Computed values

| Formula | Symmetry | System | Method | Remark | Result |
|---|---|---|---|---|---|
| non-crystalline Ga2O3 | - | one Kr atom, site of lowest insertion energy in one supercell, nearest atom of the unperturbed glass 0.7 Å from its center, tightest contact Kr–O 2.74 Å | PBE0-D3(BJ) on r2SCAN+rVV10 geometries | not checked against measurements; a learned potential made the glass; bonds of the glass change | energy of solution from the gas phase (negative if energetically favourable) 1.65 eV |
| Ni2Si | Pnma | Ga dopant on a Si site (GaSi), chemical potentials bounded by the elemental phases or spontaneous vacancy formation, competing compounds not considered | PBEsol on r2SCAN geometries | not checked against measurements | solution energy of Ga under Ni-rich conditions, relative to bulk Ga -1.28 eV; solution energy of Ga under Si-rich conditions, relative to bulk Ga 0.59 eV |
| AlOs | Pm-3m | Li dopant on an Al site (LiAl) | optB86b-vdW on r2SCAN geometries | not checked against measurements | heat of solution of lithium (references: bulk Li and bulk Al) 2.15 eV |
| TiSi | Pnma | Ru on Ti's site | PBEsol on r2SCAN geometries | not checked against measurements | heat of solution of ruthenium (references: bulk Ru and bulk Ti) 1.53 eV |
| CNb | Fm-3m | Rh dopant on a Nb site (RhNb) | PBEsol on r2SCAN geometries | not checked against measurements; the ideal crystal is unstable in this method | heat of solution of rhodium (references: bulk Rh and bulk Nb) 3.68 eV |
| ZrC | Fm-3m | Mg on Zr's site, rich limits set by the pure elements or spontaneous vacancies, ignoring other compounds | RPBE on r2SCAN geometries | not checked against measurements | solution energy of Mg under Zr-rich conditions, relative to bulk Mg 3.43 eV; solution energy of Mg under C-rich conditions, relative to bulk Mg 2.56 eV |
| La atom dissolved interstitially in amorphous Ta50C25N25 | - | relaxed from the largest voids, site-averaged | PBEsol on r2SCAN geometries | not checked against measurements; a learned potential made the glass; an estimate, as the glass settled further at some sites | dissolution energy relative to bulk La 0.15 eV |
| Au atom dissolved interstitially in amorphous Si3N4 | - | defect charge +3, EF at mid-gap, mean over cells (lowest-energy site in each) | r2SCAN+rVV10 on r2SCAN geometries | not checked against measurements; a learned potential made the glass; charge or spin leaves the guest in some cells; the guest binds to a flaw of the glass in some cells | dissolution energy relative to bulk Au 6.44 eV; solution energy referenced to the isolated Au atom 2.62 eV |